Computed values

1. gaseous Ni(Me-amd)2, Me-amd: N,N'-dimethylacetamidinate: ωB97X-D3(BJ) permanent dipole moment 0.03 D
2. gaseous Mo(CH3CH(CH3)O)Br3: ωB97X-D3(BJ) permanent dipole moment 4.39 D
3. gaseous GeMe3(NiPr2), name: (diisopropylamino)trimethylgermane: ωB97M-V without VV10//ωB97X-D3(BJ) total dipole moment 0.27 D
4. gaseous RuH(C6H6)(CH3): ωB97X-D3(BJ) permanent dipole moment 3.14 D